crystal, symmetry, system, functional, result
InTlF3(100) slab, No. 139, 4.3 Å film, vdW-DF2, calculated E_g^dir 3.605 eV
Sb6SeTe8, No. 12, -, HISS, calculated E_g^dir 0.488 eV; direction-averaged hole mass m_h (harmonic mean) 0.102 mₑ